Simulation summary

MoVP2 (No. 44)
functional: SCAN
mean density of states in a window of roughly ±0.2 eV centred on E_F: 0.506 states/eV per atom
average electron speed at the Fermi level: 3.844 10⁵ m/s

TiNbRu2 (No. 51), biaxially strained by +2% in the (001) plane, cell otherwise fixed
functional: DFT (PBE)
mean density of states in a window of roughly ±0.2 eV centred on E_F: 0.729 states/eV per atom
E(ε) − E(0): 17.37 meV atom⁻¹
average in-plane normal stress (+ tensile, − compressive): 9.300 GPa